crystal	space group	method	electric field gradient V$_{zz}$ at Po [×10²¹ V/m²]	asymmetry parameter η of the Po EFG tensor	electric field gradient V$_{zz}$ at S [×10²¹ V/m²]	asymmetry parameter η of the S EFG tensor	S quadrupolar coupling magnitude [MHz]	highest nuclear quadrupole resonance frequency of sulfur [MHz]
K$_3$PoS$_2$	P-62m	r2SCAN+rVV10	155	0.00	29.0	0.00	48.6	24.3